Simulation summary

With HSE06 + SOC, we obtain for electrons in Ag3SbS4 (space group Pmn21) an absolute Seebeck coefficient S(T = 600 K) at doping level N = 1e+18 cm⁻³ of -370 μV/K, an absolute Seebeck coefficient S(T = 600 K) at doping level N = 1e+19 cm⁻³ of -185 μV/K and an absolute Seebeck coefficient S(T = 600 K) at doping level N = 1e+20 cm⁻³ of -62 μV/K.

With HSE06 + SOC, we obtain for hole transport in RbSb4F13 (space group No. 87) (remark: The holes are so heavy that they may hop rather than move in bands, which the calculation assumes) an absolute Seebeck coefficient S(T = 600 K) at doping level N = 1e+18 cm⁻³ of 806 μV/K, an absolute Seebeck coefficient S(T = 600 K) at doping level N = 1e+19 cm⁻³ of 608 μV/K, an absolute Seebeck coefficient S(T = 600 K) at doping level N = 1e+20 cm⁻³ of 410 μV/K and an absolute Seebeck coefficient S(T = 600 K) at doping level N = 1e+21 cm⁻³ of 215 μV/K.

Calculations on conduction electrons in Re2BiO6 (space group No. 15) with r²SCAN + SOC (remark: The undoped crystal's own electrons and holes change the coefficient by 10 μV/K or more up to 10²¹ per cm³ at 300 K, up to 10²¹ at 600 K and up to 10²¹ at 900 K, and the second set's often at heavier doping and lower temperature too. Those values hang on the overlap, and on giving electrons and holes the same relaxation time. r2SCAN can close a real gap. HSE06 gives these bands no gap) yield an absolute Seebeck coefficient S(T = 600 K) at doping level N = 1e+18 cm⁻³ of -14 μV/K, an absolute Seebeck coefficient S(T = 600 K) at doping level N = 1e+19 cm⁻³ of -14 μV/K, an absolute Seebeck coefficient S(T = 600 K) at doping level N = 1e+20 cm⁻³ of -13 μV/K and an absolute Seebeck coefficient S(T = 600 K) at doping level N = 1e+21 cm⁻³ of -4 μV/K.

Calculations on conduction electrons in PtSrSi (space group No. 198) with HSE06 + SOC yield an absolute Seebeck coefficient S(T = 600 K) at doping level N = 1e+18 cm⁻³ of 13 μV/K, an absolute Seebeck coefficient S(T = 600 K) at doping level N = 1e+19 cm⁻³ of 13 μV/K, an absolute Seebeck coefficient S(T = 600 K) at doping level N = 1e+20 cm⁻³ of 13 μV/K and an absolute Seebeck coefficient S(T = 600 K) at doping level N = 1e+21 cm⁻³ of 12 μV/K.